Computed values

compound, case, method, remark, harmonic freq. (intensity-weighted avg.) [cm^-1]
α-cristobalite SiO₂(101) surface with 4.9 single silanol groups per nm², "band of the rock of CH2 bonded to C and N (mixed with the rock of CH3 bonded to C; the 3rd highest in wavenumber of 3 such; 3 modes per cell) at the reacting site after the step O-H* + Hf(NEt2)4 → O-Hf(NEt2)3* + HNEt2, 1.6 nm² cell", rev-vdW-DF2, such values missed their lab check in r2SCAN+rVV10; the product may have lower forms, 761